First-principles data

gas-phase reaction TaPhF4 → TaF4 + Ph by r2SCAN-D4//PBE0-D3(BJ) (remark: not checked against measurements) → bond dissociation enthalpy at 298 K 319.1 kJ/mol
gas-phase reaction InH2Br → InHBr + H by PBE0-D3(BJ) (remark: not checked against measurements) → bond dissociation enthalpy at 298 K 274.5 kJ/mol, reaction entropy at 298 K and 1 bar 119 J/(mol K)
the gas-phase reaction Ge(nacnac)2 → Ge(nacnac) + nacnac, nacnac: N,N'-dimethyl-2,4-pentanediiminato by ωB97M-V//PBE0-D3(BJ) (remark: not checked against measurements; spin-contaminated; a ground state's spin is unsure) → bond dissociation enthalpy at 298 K 125.3 kJ/mol, Gibbs energy of reaction at 298 K and 1 bar 58 kJ/mol, Gibbs energy of reaction at 500 K and 1 bar 11 kJ/mol, Gibbs energy of reaction at 700 K and 1 bar -36 kJ/mol
gas-phase reaction ZnMe2(NCMe) → ZnMe2 + MeCN, NCMe: acetonitrile by r2SCAN-D4//PBE0-D3(BJ) (remark: not checked against measurements; a ligand is only loosely held) → bond dissociation enthalpy at 298 K 14.9 kJ/mol
the gas-phase reaction ZrCl3(OtBu) → ZrCl3 + OtBu by ωB97M(2)//PBE0-D3(BJ) (remark: not checked against measurements) → bond dissociation enthalpy at 298 K 506.1 kJ/mol
gas-phase reaction Ti(SiCl3)(NMe2)3 → Ti(NMe2)3 + SiCl3 by PBE0-D3(BJ) (remark: not checked against measurements) → bond dissociation enthalpy at 298 K 280.4 kJ/mol, reaction entropy at 298 K and 1 bar 193 J/(mol K)
gas-phase reaction SnH2Br2 → SnHBr2 + H by PBE0-D3(BJ) → bond dissociation enthalpy at 298 K 281.2 kJ/mol, reaction entropy at 298 K and 1 bar 123 J/(mol K)
the gas-phase reaction Li(Me-amd) → Li + Me-amd, Me-amd: N,N'-dimethylacetamidinato by PBE0-D3(BJ) (remark: not checked against measurements) → bond dissociation enthalpy at 298 K 348.4 kJ/mol, reaction entropy at 298 K and 1 bar 127 J/(mol K)